optB88-vdW predicts that ordered Ta1.5Nb0.5O5 [Cm] (remark: doubtful) has an electron band mass of 0.45 m₀.

r2SCAN meta-GGA predicts that UAs (uranium arsenide) [P63/mmc] (remark: doubtful; without LO-TO splitting) has an ω_max(Γ) of 182 1/cm.

MS0 gives Li2RaPbSe4 (lithium radium lead selenide) [I-42m] a volume of 28.8 A^3/atom.

DFT (PBEsol) gives Y2Se3 (yttrium selenide) [P-3m1] an electron band mass of 0.38 m₀.

DD-r2SCANH gives Sc2Ti2O7 (scandium titanium oxide) [Fd-3m] a calculated band gap of 4.23 eV.

r2SCAN meta-GGA predicts that Hg2Ge2PAs3 [C2] (under biaxial strain of -1% in the (001) plane) has a unit-cell edge length a of 8.290 Å, a unit-cell edge length b of 11.14 Å, a unit-cell parameter c of 8.434 Å, a calculated density of 6.839 g cm⁻³, a mean nearest-neighbor separation of 2.441 Å and a shortest As–X distance (X in the first shell) of 2.422 Å.

r2SCAN meta-GGA gives CrNi2Al [P4/mmm] a magnetization M of 1.08 μB/atom.

MACE-MPA-0+D3(BJ) (machine-learned potential) gives LiH3NBr [P21] a formation energy per atom of -0.97 eV/atom.

DFT (PBEsol) predicts that TiNb2Ge (titanium niobium germanide) [Cmcm] has an electronic density of states near the Fermi level (within about 0.2 eV) of 0.758 states/eV per atom, a Hill shear modulus of 55.02 GPa, an E_Hill of 148.9 GPa, a ν_VRH of 0.353, a polycrystalline longitudinal sound velocity of 5.568 km/s and a v_t (polycrystal) of 2.654 km/s.

HSE06 hybrid DFT gives Cd5Hg2S7 (cadmium mercury sulfide) [R3m] a calculated density of 5.482 g cm⁻³, a mean nearest-neighbor separation of 2.554 Å, a unit-cell edge length a of 4.174 Å, a unit-cell parameter c of 71.53 Å and an average nearest-neighbor distance at the 4-coordinate S site of 2.556 Å.

DFT (PBEsol) predicts that SrPtBr6 (strontium platinum bromide) [R-3] has a volume of 29.6 A^3/atom.

r2SCAN meta-GGA predicts that In4Al3P6Sb [R3m] has a v_t (polycrystal) of 3.042 km/s and a Debye temperature derived from elastic moduli of 346.4 K.